dissociative electron ionisation of isolated GaCl2(NC4H8) (products: GaCl2, rearranged NC4H8⁺, 2 e⁻), ligand: pyrrolidino | r2SCAN-D4//ωB97X-D3(BJ) (remark: not checked against measurements) | minimum energy thermochemically required for the reaction at 0 K: 8.22 eV
ionizing collision of an electron with a free Al(O)H molecule producing AlH + O⁺ + 2e | PBE0-D3(BJ)//ωB97X-D3(BJ) (remark: not checked against measurements) | minimum energy thermochemically required for the reaction at 0 K: 18.85 eV
the gas-phase dissociative electron attachment e⁻ + CoCl2(OH) → CoCl(OH)⁻ + Cl | PBE0-D3(BJ)//ωB97X-D3(BJ) (remark: not checked against measurements) | minimum energy thermochemically required for the reaction at 0 K: 0.35 eV
the gas-phase dissociative ionization e⁻ + AlF3(C2H4) → AlF2(C2H4) + F⁺ + 2 e⁻ | CCSD(T)//ωB97X-D3(BJ) (remark: not checked against measurements) | minimum energy thermochemically required for the reaction at 0 K: 23.69 eV